crystal & symmetry & system & theory & mean outward relaxation of the nearest neighbours around the defect [Å] & largest host-atom relaxation distance [Å] \\
\hline
Pt$_6$Ge$_2$Si & P31m, trigonal & neutral Ge vacancy, 27-atom cell & LDA & -0.080 & 0.527 \\
boron nitride & Fmm2, orthorhombic & neutral B vacancy, 24-atom cell & rev-vdW-DF2 & 0.075 & 0.083 \\
NiSi2 & Fm-3m & neutral Ni vacancy, 24-atom cell & PBEsol & -0.094 & 0.094 \\
Al$_4$GaInN$_6$ & P3m1, trigonal & neutral Al vacancy (site 2 of 4), 36-atom cell & PBEsol & 0.233 & 0.332 \\
InGaAsSb & R3m & neutral As-on-Sb antisite, 28-atom cell & PBE & -0.133 & 0.136 \\
NbMo3S7Se & P3m1 & neutral S-on-Mo antisite (site 1 of 3), 36-atom cell & PBE+D3(BJ) & 0.081 & 0.168 \\
rhombohedral LaGaO3 & R-3c & neutral La-on-Ga antisite, 30-atom cell & PBEsol & 0.224 & 0.685 \\
CdLu$_2$S$_4$ & Fd$\bar{3}$m, cubic & neutral Lu vacancy, 28-atom cell & r2SCAN & 0.114 & 0.223 \\
SnSi5 & P3m1 & neutral Si vacancy (site 5 of 5), 24-atom cell & PBEsol & -0.348 & 0.422 \\
ordered W$_{0.5}$Mo$_{0.5}$Se$_{1.75}$Te$_{0.25}$ & P3m1, trigonal & neutral W-on-Mo antisite defect (site 1 of 2), 36-atom cell & PBE+D3(BJ) & 0.002 & 0.004 \\
CaPbTe2 & P4/mmm & neutral Te vacancy (next to 4 Ca and 2 Pb), 32-atom cell & PBE & 0.019 & 0.159 \\
orthorhombic barium titanate & - & neutral O vacancy (next to 2 Ti), 30-atom cell & PBEsol & 0.097 & 0.162 \\
ordered Ta$_{0.5}$Nb$_{0.5}$Co$_2$ & F$\bar{4}$3m, cubic & neutral Nb-on-Ta antisite defect, 24-atom cell & PBE & 0.002 & 0.009 \\
Al$_3$ScC$_3$ & P6$_3$/mmc, hexagonal & neutral Al vacancy (4-fold site), 42-atom cell & r2SCAN & 0.107 & 0.290 \\
GaAl2BAs4 & Cm & neutral Al vacancy (site 2 of 2), 32-atom cell & r2SCAN & -0.174 & 0.381 \\
PtPdGe & P1, triclinic & neutral Pt vacancy (site 1 of 3), 27-atom cell & PBE & 0.002 & 0.178 \\